Simulation summary

r²SCAN run on HoCrO₃(100) surface (Pnma) finished: surface energy = 1.83 J/m²
r²SCAN run on AuO (C2/m), (100) surface finished: surface energy = 0.12 J/m²
r²SCAN run on Cr₃GeN(001) surface (P-42₁m) finished: surface energy = 1.43 J/m²
r²SCAN run on Ta2ReTc (Fm-3m), (110) surface finished: surface energy = 3.34 J/m²
r²SCAN run on Hf3Pd3Al2 (C2/m), (001) surface finished: surface energy = 1.65 J/m²
r²SCAN run on Fe7Ga3 (R-3m), (10-17) surface finished: surface energy = 1.82 J/m²
r²SCAN run on NbIrSi (Pnma), (012) surface finished: surface energy = 2.63 J/m²
r²SCAN run on alpha-SrGeO₃(100) surface finished: surface energy = 0.79 J/m²